Calculated properties

Ba$_{2}$Sc$_{2}$O$_{5}$ [Ima2]; DFT-r2SCAN; mean Bader charge (Ba) 1.53 e; mean Bader charge (Sc) 2.02 e; mean Bader charge (O) -1.42 e
VNi6Cu [P-6m2]; DFT-r2SCAN; nearest neighbours (Ni–Ni) 2.46 Å; nearest neighbours (Ni–Cu) 2.47 Å; nearest neighbours (V–Ni) 2.47 Å
ScAuGa [P-6m2]; DFT-r2SCAN; reflectance (450 nm) 40 %; reflectance (550 nm) 52 %; reflectance (633 nm) 55 %; reflectance (650 nm) 55 %
Y$_{5}$Mg$_{24}$ [I-43m]; DFT-r2SCAN; nearest neighbours (Mg–Mg) 2.87 Å; nearest neighbours (Y–Mg) 3.23 Å